DFT results

CsKAgInCl6 (space group No. 131) by PET-OMat-S (machine-learned potential) → shear sound speed (polycrystalline) 1.536 km s⁻¹, Debye temperature from elastic wave velocities 165.0 K
KNaH2O2 (space group No. 6) by GGA-PBEsol → density ρ 2.018 g/cc, mean nearest-neighbour distance 1.461 angstrom, a-axis lattice constant 3.879 angstrom, cell parameter along the b axis 3.837 angstrom, unit-cell edge length c 5.528 angstrom, conventional unit-cell parameter β 106.0 °
RhPt2 (space group P-3m1), +2.25% biaxial strain in the (0001) plane by CHGNet 0.3.0 (machine-learned potential) → volume per atom 16 Å3/atom
HfSnTe4 (space group P-3m1) by revTPSS → mean density of states in a window of roughly ±0.2 eV centred on E_F 0.336 states/eV per atom
VWSSe3 (space group No. 156), +3% (0001) biaxial strain by PBE+D3(BJ) → strain perpendicular to the (0001) plane -1.067 %
tungsten nitride (WN) (space group No. 186), under biaxial strain of -3.6% in the (0001) plane, other dimensions fixed by PET-MAD-S 1.6 (machine-learned potential) → elastic strain energy 44.13 meV per atom, mean in-plane stress (negative in compression) -17.77 GPa
cubic SrHfO3 (space group No. 221), at 9 GPa by BLYP → volume per atom 14 Å3/atom
intermetallic WMo (space group No. 65), +1% (100) biaxial strain by EAM (force field) → elastic strain energy 5.296 meV per atom, mean in-plane stress (negative in compression) 5.299 GPa
Cs2PbSnICl5 (space group Pmmm) by GGA-PBE → volume per atom 40 Å3/atom
Ga4Sb3Bi (space group No. 38) by PBE+D3(BJ) (remark: doubtful: it includes the strain energy of another functional's geometry) → relative total energy (P-4m2 phase taken as zero) -0.14 meV per atom
titanium zirconium oxide (TiZr3O8) (space group No. 139), at 4 GPa by GGA-PBE → volume per atom 11 Å3/atom
intermetallic Fe2PtNi (space group No. 65), -3% (010) biaxial strain by MACE-MPA-0 (machine-learned potential) → elastic strain energy 18.25 meV per atom, mean in-plane stress (negative in compression) -8.325 GPa